1. orthorhombic Ba2ZnBi2 [#36]: r2SCAN+rVV10 hole effective mass along the a axis 0.11 m₀, b-axis hole effective mass 0.53 m₀, c-axis hole effective mass 0.80 m₀
2. triclinic C20H28N2O10 [#2]: r2SCAN+rVV10 mh at 8° to [100] 6.4 m₀, mh* (20° from b) 23 m₀, effective hole mass along a direction tilted 10° from the normal to the a–b plane 44 m₀
3. C8H4Cl12CuN6 [P-1]: r2SCAN+rVV10 hole mass along an axis tilted 8° from [10−1] 42 m₀
4. monoclinic C6H6CdN8O4 [#15]: r2SCAN+rVV10 hole effective mass mh* at 10° from [001] 6.4 m₀, effective mass of holes at 10° to the bc-plane normal 40 m₀
5. C4H10HgS2 [C2/c]: r2SCAN+rVV10 hole effective mass along the a axis 1.1 m₀, b-axis hole effective mass 2.4 m₀
6. tetragonal AcBeGaO4 [#82]: DFT (r2SCAN) ab-plane hole mass 1.6 m₀, c-axis hole effective mass 2.5 m₀
7. monoclinic KMnVBr6 [#15]: r2SCAN+U+rVV10 b-axis hole effective mass 4.0 m₀, effective mass of holes at 3° to the bc-plane normal 6.8 m₀
8. monoclinic LaHgO2Cl [#11]: DFT (r2SCAN) hole mass along an axis tilted 8° from [10−1] 2.7 m₀, hole mass along an axis tilted 15° from [101] 3.4 m₀, b-axis hole effective mass 3.6 m₀
9. tetragonal Ba4Sb2O [#107]: r2SCAN+rVV10 ab-plane hole mass 0.25 m₀, c-axis hole effective mass 2.7 m₀
10. orthorhombic Na2BaNb2O7 [#44]: DFT (r2SCAN) hole effective mass along the a axis 1.1 m₀
11. monoclinic C4H16N2O8S2Zn [#12]: r2SCAN+rVV10 b-axis hole effective mass 19 m₀, hole effective mass along the a axis 32 m₀
12. triclinic C20H14BrClN2O2 [#2]: r2SCAN+rVV10 hole effective mass along the a axis 11 m₀